First-principles data

Calculations on Hf substituting for Zr (4-fold site) in Zr4GaC2 in Cmcm (1 in 24) with r2SCAN yield a density of states within about 0.4 eV of the Fermi level of 0.467 states/eV per atom.
With HSE06, we obtain for a neutral Cu vacancy in Ti5Cu2Al3 in P-1 (30-atom cell) a density of states within about 0.4 eV of the Fermi level of 0.663 states/eV per atom.
Calculations on a substitutional Pb impurity at the As site (site 4 of 4) in Ni₃Zr₂Hf₂As₈ in P4̄m2 (6.25% Pb substitution) with r2SCAN yield a density of states within about 0.4 eV of the Fermi level of 0.459 states/eV per atom.
Calculations on a substitutional W impurity at the Ta site in TaCoBa₂O₆ in Fm3̄m (1 in every 4 substituted) with PBEsol yield a density of states within about 0.4 eV of the Fermi level of 0.416 states/eV per atom, a spin polarisation near the Fermi level of -59.31 %, a net spin moment of the cell of 14.29 μB and a largest spin moment on one atom of 2.768 μB.
With SCAN+rVV10, we obtain for a substitutional Ta impurity at the Nb site in Mo₄Nb₃ in R3̄ (16.7% Ta substitution) a density of states within about 0.4 eV of the Fermi level of 0.588 states/eV per atom.
With r2SCAN, we obtain for PbFe₂SrBa₂O₉ in P3̄m1 a density of states within about 0.4 eV of the Fermi level of 0.114 states/eV per atom, a spin polarisation near the Fermi level of 65.16 % and a largest spin moment on one atom of 3.439 μB.
Calculations on a substitutional Ru impurity at the Ti site in NbTiPb₂O₆ in P4/mmm (1 in every 4 substituted) with rev-vdW-DF2 yield a density of states within about 0.4 eV of the Fermi level of 0.179 states/eV per atom.
Calculations on a substitutional Au impurity at the Mg site (site 5 of 7) in AlZrMg₁₄ in Amm2 (1 in every 28 substituted) with PBEsol yield a density of states within about 0.4 eV of the Fermi level of 0.455 states/eV per atom.
Calculations on a substitutional Fe impurity at the Ni site (site 1 of 3) in Ni₉CeMg₂ in R3̄m (1 in every 36 substituted) with PBEsol yield a density of states within about 0.4 eV of the Fermi level of 1.156 states/eV per atom, a spin polarisation near the Fermi level of -14.48 % and a largest spin moment on one atom of 2.307 μB.
With PBEsol, we obtain for Zr substituting for Sc in Sc2PBi in R-3m (1 in 14) a density of states within about 0.4 eV of the Fermi level of 0.548 states/eV per atom.
With HISS, we obtain for Al₈Cu₃Ru in Pm3̄m a density of states within about 0.4 eV of the Fermi level of 0.338 states/eV per atom.
With vdW-DF2, we obtain for a substitutional Sn impurity at the Ga site (site 1 of 3) in Ga₄Pd₃IrCa₂ in C222 (1 in every 12 substituted) a density of states within about 0.4 eV of the Fermi level of 0.447 states/eV per atom.
With WC, we obtain for Zn₃AgCu₂Sr₃ in P6̄2c a density of states within about 0.4 eV of the Fermi level of 0.585 states/eV per atom.
With rMS-RPBEl, we obtain for a neutral vacant Sr site in ordered Ba₀.₅Sr₀.₅Au₂ in P6/mmm (24-atom supercell) a density of states within about 0.4 eV of the Fermi level of 0.274 states/eV per atom.
With HSE06, we obtain for a neutral H interstitial in La2PtSi2 in C2/m (30-atom cell) (remark: doubtful: the average over energy may be far from the value at the Fermi level itself, and can even change the other way) a density of states within about 0.4 eV of the Fermi level of 0.415 states/eV per atom.
Calculations on Zr3Ru2Si4 in C2/m with PBEsol yield a density of states within about 0.4 eV of the Fermi level of 0.507 states/eV per atom.
With SG4, we obtain for Cu₃Sc₂ in I4/mmm a density of states within about 0.4 eV of the Fermi level of 0.643 states/eV per atom.
With r2SCAN, we obtain for Ge substituting for Sb in GaAl3N2Sb2 in Cmm2 (1 in 8) a density of states within about 0.4 eV of the Fermi level of 0.232 states/eV per atom.
With r2SCAN, we obtain for Mo₂TiWS₈ in P3m1 a density of states within about 0.4 eV of the Fermi level of 0.143 states/eV per atom.
With PBEsol, we obtain for a substitutional Pd impurity at the Ni site (site 1 of 5) in GaNi₁₄V in P4/mmm (1 in every 28 substituted) a density of states within about 0.4 eV of the Fermi level of 1.397 states/eV per atom, a spin polarisation near the Fermi level of -32.24 %, a net spin moment of the cell of 8.465 μB and a largest spin moment on one atom of 0.631 μB.
Calculations on Al₃CuNiPdHf₃ in P6̄ with PBEsol yield a density of states within about 0.4 eV of the Fermi level of 0.565 states/eV per atom.
With PBEsol, we obtain for a neutral Nb vacancy (site 1 of 2) in Nb4GeC2Sb in P-6m2 (32-atom cell) a density of states within about 0.4 eV of the Fermi level of 0.451 states/eV per atom.
Calculations on a neutral vacant Ru site (site 3 of 3) in IrRu₇Si₈ in Fmmm (32-atom supercell) with HSE06 (remark: doubtful) yield a density of states within about 0.4 eV of the Fermi level of 0.129 states/eV per atom.
Calculations on a neutral S-on-Se antisite (site 5 of 5) in Hf5S3Se5Te2 in P3m1 (45-atom cell) with rev-vdW-DF2 yield a density of states within about 0.4 eV of the Fermi level of 0.231 states/eV per atom.
Calculations on a substitutional Hg impurity at the Au site (site 1 of 2) in Au₄Pd₅Mg₄ in C2/m (25% Hg substitution) with HSE06 yield a density of states within about 0.4 eV of the Fermi level of 0.268 states/eV per atom.
Calculations on a substitutional Ga impurity at the Ge site (next to 4 Ni, 4 Pd and 1 Ti) in Ni₂PdTiGe₂ in P4mm (1 in every 8 substituted) with HSE06 yield a density of states within about 0.4 eV of the Fermi level of 0.381 states/eV per atom, a spin polarisation near the Fermi level of -0.34 %, a net spin moment of the cell of 7.628 μB and a largest spin moment on one atom of 0.916 μB.
Calculations on Nb5Si3 in Fmmm with optB88-vdW yield a density of states within about 0.4 eV of the Fermi level of 0.429 states/eV per atom.
With WC, we obtain for ZnPb3S4 in Pm-3m a density of states within about 0.4 eV of the Fermi level of 0.189 states/eV per atom.
With PBEsol, we obtain for a substitutional Al impurity at the Sn site (site 2 of 2) in Sn₃Ru₄Sc in I4/mmm (1 in every 12 substituted) a density of states within about 0.4 eV of the Fermi level of 0.395 states/eV per atom.
With HSE06+D3(BJ), we obtain for a substitutional P impurity at the S site (site 3 of 3) in W₂TaS₅Se in Cm (20% P substitution) a density of states within about 0.4 eV of the Fermi level of 0.398 states/eV per atom.
Calculations on Ti4Co3NiSi4 in Pm with r2SCAN yield a density of states within about 0.4 eV of the Fermi level of 0.708 states/eV per atom and an energy of mixing from TiCoSi and TiNiSi in the Pnma structure of 6.579 meV/atom.
Calculations on SnAg₂AsSe₄ in P1 with HSE06 yield a density of states within about 0.4 eV of the Fermi level of 0.345 states/eV per atom.